S substituting for Al at the metastable form of the coincidence interface of Al-terminated θ-CuAl2(001) with N-terminated WC-type TaN(0001), one solute atom per 1.08 nm², matched at 3:15 surface cells, rotated by 15°, TaN strained by 0.1% and -3.7%
functional: DFT (r2SCAN)
remark: not checked against measurements; an idealized interface, with no sites tried inside the TaN; the clean interface may be only metastable; a lower structure may exist; the fracture surfaces are metastable; the conductor would break within itself first
free-surface segregation energy from a substitutional site in bulk CuAl2 (negative if bound) (solute on the CuAl2 fracture surface): -2.79 eV